Y2Pt6Al [C2/m], (001) surface, 18.0 Å film | r2SCAN | mean distance to the nearest neighbour 2.574 Å | distance between the film's outermost nuclei 15.72 Å | shortest distance between two atoms 2.447 Å
ScAgTe2 [P-3m1], (10-10) surface, 10.8 Å film | HSE06 | mean distance to the nearest neighbour 2.903 Å | distance between the film's outermost nuclei 9.745 Å | shortest distance between two atoms 2.826 Å
FePd2O6 [P-31m, trigonal], isolated sheet, number of layers: 2 | r²SCAN+rVV10 | mean distance to the nearest neighbour 1.962 Å | height between the outermost atoms 6.069 Å | mean spacing of the layers 4.146 Å
Au8Ag, (110) surface slab, approximately 12 Å thick, {100} in cubic notation, with palladium replacing the outermost gold | PBEsol | mean distance to the nearest neighbour 2.789 Å | height between the outermost atoms 9.784 Å | distance from a replaced site to the nearest atom of the rest of the film 2.750 Å
WRh [P4/mmm, tetragonal], (101) surface plane, 8.9-Å-thick slab | r2SCAN | mean distance to the nearest neighbour 2.635 Å | distance between the film's outermost nuclei 6.634 Å | shortest distance between two atoms 2.618 Å
Fe2Pd8Sb [C2/m, monoclinic], (100) surface plane, 13.3-Å-thick slab | PBEsol | mean distance to the nearest neighbour 2.573 Å | distance between the film's outermost nuclei 12.01 Å | shortest distance between two atoms 2.467 Å
Rh3CoGa4 [P4/mmm, tetragonal], (110) surface plane, 8.4-Å-thick slab | r2SCAN | mean distance to the nearest neighbour 2.515 Å | distance between the film's outermost nuclei 6.580 Å | shortest distance between two atoms 2.420 Å
Co2Sb3 [R-3c, rhombohedral], (10-11) surface plane, 7.9-Å-thick slab | r2SCAN | mean distance to the nearest neighbour 2.435 Å | distance between the film's outermost nuclei 6.431 Å | shortest distance between two atoms 2.371 Å
Hf4FeGa [P4/mcc], (110) surface, 9.0 Å film | r2SCAN | mean distance to the nearest neighbour 2.621 Å | distance between the film's outermost nuclei 8.236 Å | shortest distance between two atoms 2.396 Å
TaAs2 [C2/m, monoclinic], (010) surface plane, 6.7-Å-thick slab | r2SCAN | mean distance to the nearest neighbour 2.541 Å | distance between the film's outermost nuclei 5.329 Å | shortest distance between two atoms 2.449 Å
MnAuZn2 [I-4m2, tetragonal], (100) surface plane, 8.0-Å-thick slab | r2SCAN | mean distance to the nearest neighbour 2.688 Å | distance between the film's outermost nuclei 6.282 Å | shortest distance between two atoms 2.660 Å
BaHg2 [Imma, orthorhombic], (110) surface plane, 8.6-Å-thick slab | r2SCAN | mean distance to the nearest neighbour 3.169 Å | distance between the film's outermost nuclei 7.904 Å | shortest distance between two atoms 3.005 Å
BaSi2, (010) film, about 8 Å thick, with La for the outermost Ba | PBEsol | mean distance to the nearest neighbour 2.630 Å | height between the outermost atoms 6.487 Å | distance from a replaced site to the nearest atom of the rest of the film 2.982 Å
Sc4BBr3Cl2 [C2/m, monoclinic], (010) surface plane, 5.4-Å-thick slab | r2SCAN | mean distance to the nearest neighbour 2.444 Å | distance between the film's outermost nuclei 4.193 Å | shortest distance between two atoms 2.172 Å
Sr2NF [Fd-3m], (001) surface, 5.3 Å film | HSE06 | mean distance to the nearest neighbour 2.483 Å | distance between the film's outermost nuclei 2.650 Å | shortest distance between two atoms 2.447 Å
AgZnPO4 [I-4, tetragonal], (100) surface plane, 7.7-Å-thick slab | HSE06 | mean distance to the nearest neighbour 1.687 Å | distance between the film's outermost nuclei 7.151 Å | shortest distance between two atoms 1.498 Å
Ba2CaBiO6 [R-3, rhombohedral], (11-20) surface plane, 9.2-Å-thick slab | r2SCAN | mean distance to the nearest neighbour 2.204 Å | distance between the film's outermost nuclei 8.138 Å | shortest distance between two atoms 2.020 Å
GdPtP [P-6m2], (11-20) surface, 6.2 Å film | PBEsol | mean distance to the nearest neighbour 2.545 Å | distance between the film's outermost nuclei 4.408 Å | shortest distance between two atoms 2.352 Å
CaPt2In [P63/mmc, hexagonal], (10-10) surface plane, 3.9-Å-thick slab | r2SCAN | mean distance to the nearest neighbour 2.653 Å | distance between the film's outermost nuclei 2.899 Å | shortest distance between two atoms 2.585 Å
Zr2MoGe6 [C222, orthorhombic], (001) surface plane, 13.7-Å-thick slab | r2SCAN | mean distance to the nearest neighbour 2.683 Å | distance between the film's outermost nuclei 11.55 Å | shortest distance between two atoms 2.627 Å
Mg3Y2Au4, (10-10) surface slab, thickness t ≈ 8 Å (ordered-cell indices), Pd substitution at the outermost Au sites | PBEsol | mean distance to the nearest neighbour 2.728 Å | height between the outermost atoms 6.548 Å | distance from a replaced site to the nearest atom of the rest of the film 2.614 Å
ordered Cd0.2Zn0.8Te [Cm, monoclinic], (010) surface plane, 4.3-Å-thick slab | HSE06 | mean distance to the nearest neighbour 2.599 Å | distance between the film's outermost nuclei 2.799 Å | shortest distance between two atoms 2.577 Å
BaAgBi [P4/nmm, tetragonal], (100) surface plane, 10.0-Å-thick slab | r2SCAN | mean distance to the nearest neighbour 3.064 Å | distance between the film's outermost nuclei 7.602 Å | shortest distance between two atoms 2.871 Å
ScAuAg, (100) surface slab, approximately 9 Å thick, with Zn on the outermost Ag sites | PBEsol | mean distance to the nearest neighbour 2.721 Å | height between the outermost atoms 6.847 Å | distance from a replaced site to the nearest atom of the rest of the film 2.679 Å